[PET-OMat-S (machine-learned potential)] BaPd3Au2 (space group P6/mmm): formation energy from the elements = -0.49 eV atom⁻¹
[DFT (r2SCAN)] ilmenite-type MnGeO3 (space group R-3, rhombohedral): formation energy from the elements = -1.90 eV atom⁻¹
[MS2] Sr2CuGa3 (space group P-6m2, hexagonal) (remark: doubtful: it includes the strain energy of another functional's geometry): formation energy from the elements = -0.35 eV atom⁻¹
[DFT (PBEsol)] Ga5AlSb4As2 (space group P3m1, trigonal): formation energy from the elements = -0.05 eV atom⁻¹
[BEEF-vdW] SnPbGe7Si (space group Cm): formation energy from the elements = 0.11 eV atom⁻¹
[DFT-LDA] PbZrO3 (space group P21/m, monoclinic) (remark: doubtful: it includes the strain energy of another functional's geometry): formation energy from the elements = -2.80 eV atom⁻¹
[LAK] RbBC (space group P63/mmc, hexagonal): formation energy from the elements = 0.38 eV atom⁻¹
[hybrid DFT (HSE06)] Cd4Hg2Se2Te3S (space group C2): formation energy from the elements = -0.52 eV atom⁻¹
[DFT (r2SCAN)] HfNb3Si2C6 (space group P3m1, trigonal): formation energy from the elements = -0.06 eV atom⁻¹
[DFT (PBEsol)] SrAgCuGe2 (space group I-4m2): formation energy from the elements = -0.37 eV atom⁻¹
[PET-MAD-S 1.6 (machine-learned potential)] Sr2Mg2ZnAg3Si4 (space group Cm, monoclinic): formation energy from the elements = -0.25 eV atom⁻¹
[rVV10] LiO8 (space group F222, orthorhombic): formation energy from the elements = -0.45 eV atom⁻¹
[hybrid DFT (HSE06)] InAl2GaO6 (space group Cm, monoclinic): formation energy from the elements = -2.41 eV atom⁻¹
[PET-MAD-S 1.6 (machine-learned potential)] MgZn5S4Te2 (space group Cm, monoclinic): formation energy from the elements = -0.93 eV atom⁻¹
[TM] Cu2HgGeSe2Te2 (space group Fmm2, orthorhombic) (remark: doubtful: it includes the strain energy of another functional's geometry): formation energy from the elements = -0.08 eV atom⁻¹
[DFT (PBEsol)] Ti3Sb (space group Pm-3m, cubic): formation energy from the elements = -0.40 eV atom⁻¹